Computed values

Formula & Symmetry & Functional & Compression modulus [GPa] \\
\hline
Br2 Ge1 Y2 & R-3m, No. 166 & r2SCAN+D4 & 25 \\